DFT results

* zincite (zinc monoxide), Na–S complex (Na_Zn–S_O), charge +3, C1 but nearly Cs symmetry: r²SCAN (remark: further local modes may be missing) ⟨d(S–O)⟩ over 2 O neighbors of the defect S 1.628 angstrom, total magnetic moment (spin contribution) 0 Bohr magnetons